Calculated properties

ReSi on amorphous Al2O3
functional: r²SCAN
remark: a learned potential made the glass
work function of the parted electrode: 4.73 eV
unrelaxed work of separation: 1.36 J/m²